Computed values

ordered Hf0.5Ti0.5O2(001) slab (P2/c), 10.3 Å thick film
functional: RPBE
ionization energy: 5.94 eV

LiNbO3 (LN) (C2/c), (001) face, 9.8 Å thick film
functional: HSEsol
ionization energy: 7.26 eV